* Li2HfO3 (space group C2/m), Nb substituting for Hf, 16.7% Nb: DFT (LDA) lattice parameter a 9.305 Å, b-axis length 4.121 Å, lattice parameter c 3.145 Å, mean dopant-site bond length (CN = 6) 2.033 Å, relative change in mean atomic volume -0.580 %
* cubic RbSnI3 (rubidium tin triiodide) (space group Pm-3m, no. 221): DFT-PBE lattice parameter a 6.257 Å, density 3.964 g/cc, mean NN distance 3.388 Å, average distance from Rb to its 12 nearest neighbors 4.425 Å
* monoclinic C3Ge2Si4Sn (space group Cm, no. 8): DFT-PBE lattice parameter a 12.98 Å, b-axis length 3.194 Å, lattice parameter c 9.274 Å, conventional unit cell angle β 126.0 deg
* monoclinic Al3As2P (space group Cm, no. 8): DFT-r2SCAN lattice parameter a 17.26 Å, b-axis length 3.967 Å, lattice parameter c 7.935 Å, density 3.288 g/cc, mean NN distance 2.408 Å, conventional unit cell angle β 103.3 deg
* In3GaAlP5 (space group Imm2), Se substituting for P (site 5 of 5), 10% Se: DFT-r2SCAN lattice parameter a 4.052 Å, b-axis length 4.082 Å, lattice parameter c 28.93 Å, mean dopant-site bond length (CN = 4) 2.647 Å, relative change in mean atomic volume 2.060 %
* triclinic MoS6W2 (space group P1, no. 1), vanadium at the molybdenum position, sublattice concentration 1/4: PBE+D3(BJ) lattice parameter a 3.161 Å, b-axis length 6.209 Å, lattice parameter c 8.368 Å, mean dopant-site bond length (CN = 6) 2.349 Å, relative change in mean atomic volume -1.230 %
* trigonal Ba3P (space group P-31m, no. 162), strontium at the barium position, sublattice concentration 1/18: DFT-r2SCAN lattice parameter a 8.155 Å, lattice parameter c 8.076 Å, mean dopant-site bond length (CN = 2) 3.037 Å, relative change in mean atomic volume -1.276 %
* tetragonal CoNi2S4 (space group I41/amd, no. 141), iron at the cobalt position, sublattice concentration 1/4: DFT-PBE (remark: doubtful) lattice parameter a 6.640 Å, lattice parameter c 9.376 Å, mean dopant-site bond length (CN = 4) 2.108 Å, relative change in mean atomic volume -0.080 %
* hexagonal Mn2P (dimanganese phosphide) (space group P-62m, no. 189): DFT-PBE lattice parameter a 6.073 Å, lattice parameter c 3.258 Å [measured: a = 6.09, c = 3.46 Å (C22 type)]
* tetragonal C2HfTa (space group P4/mmm, no. 123): DFT-PBEsol lattice parameter a 3.197 Å, lattice parameter c 4.509 Å, density 13.82 g/cc, mean NN distance 2.254 Å, minimum interatomic distance 2.254 Å [measured: Ta0.5Hf0.5C (alloy, rock salt, Fm-3m): density 13.6 g/cm³ (X-ray diffraction)]
* L12 PdCu3 (space group Pm-3m): DFT-PBE lattice parameter a 3.715 Å, density 9.619 g/cc, mean NN distance 2.627 Å, minimum interatomic distance 2.627 Å [measured: a = 3.722 Å (L1_2)]
* Ta3Ge5Si (space group C2), Zr substituting for Ta (next to 7 Ge and 3 Si), 1 in 9: DFT-r2SCAN lattice parameter a 4.966 Å, b-axis length 8.582 Å, lattice parameter c 6.744 Å, mean dopant-site bond length (CN = 10) 2.817 Å, relative change in mean atomic volume 1.220 %
* WSe2 (tungsten(IV) selenide), 2D slab: DFT (LDA) lattice parameter a 3.254 Å, z_max − z_min of the atomic positions 3.341 Å
* orthorhombic NTiZr (space group Cmmm, no. 65), oxygen at the nitrogen position (next to 2 Ti and 4 Zr), 25% O doping: DFT-PBE lattice parameter a 7.037 Å, b-axis length 7.687 Å, lattice parameter c 3.163 Å, mean dopant-site bond length (CN = 6) 2.230 Å, relative change in mean atomic volume -0.128 %
* rhombohedral ordered SnSe0.5Te0.5 (space group R-3m, no. 166), arsenic at the selenium position, 14.3% As doping: DFT-PBEsol lattice parameter a 4.312 Å, lattice parameter c 21.25 Å, mean dopant-site bond length (CN = 6) 2.894 Å, relative change in mean atomic volume -0.305 %
* monoclinic Mo2S4Ti (space group C2/m, no. 12): DFT-r2SCAN lattice parameter a 13.12 Å, b-axis length 3.203 Å, lattice parameter c 6.000 Å, density 5.282 g/cc, mean NN distance 2.406 Å, conventional unit cell angle β 113.4 deg
* rhombohedral CNTaTi (space group R3m, no. 160): DFT-r2SCAN lattice parameter a 3.082 Å, lattice parameter c 15.17 Å
* orthorhombic ordered Ta0.25Nb0.75As0.5P0.5 (space group Pmm2, no. 25), sulfur at the phosphorus position (next to 6 Nb), 12.5% S doping: DFT-r2SCAN lattice parameter a 3.370 Å, b-axis length 3.413 Å, lattice parameter c 11.60 Å, mean dopant-site bond length (CN = 6) 2.558 Å, relative change in mean atomic volume -0.147 %
* monoclinic Mo3Te8V (space group Pm, no. 6), bromine at the tellurium position (site 4 of 8), sublattice concentration 1/16: r2SCAN+D3(BJ) lattice parameter a 6.312 Å, b-axis length 3.499 Å, lattice parameter c 13.61 Å, mean dopant-site bond length (CN = 3) 2.550 Å, relative change in mean atomic volume 0.353 %
* rock-salt CaSe (space group Fm-3m), Cl substituting for Se, 1 in 16: DFT-PBE lattice parameter a 5.949 Å, mean dopant-site bond length (CN = 6) 3.051 Å, relative change in mean atomic volume -0.782 %
* HfSSe, 2D slab: DFT-PBE lattice parameter a 3.705 Å, z_max − z_min of the atomic positions 3.014 Å
* AsO4P, 2D slab: DFT-PBE lattice parameter a 5.147 Å, b-axis length 7.507 Å, z_max − z_min of the atomic positions 4.865 Å
* tetragonal Au3Pt5 (space group I4/mmm, no. 139): DFT-PBE lattice parameter a 5.676 Å, lattice parameter c 8.153 Å
* Bi3SbTe6 (space group Pm): r2SCAN+D3(BJ) lattice parameter a 7.565 Å, b-axis length 4.363 Å, lattice parameter c 10.74 Å, density 7.294 g/cc, mean NN distance 3.059 Å, conventional unit cell angle β 103.5 deg